Computed values

In₂SeTe (GaSe structure) bilayer, layers ordered Se-In-In-Te then Te-In-In-Se going up, under AbbA BccB → AbbA CaaC sliding (stacking written from the bottom layer up, anion sites capitalized) was studied in r2SCAN+rVV10 (remark: not checked against measurements), where its energy barrier per unit area for interlayer sliding equals 1.268 meV/Å², its peak shear stress between the layers equals 266 MPa, its monolayer C11^2D equals 54.2 N/m and its monolayer C12^2D equals 15.0 N/m.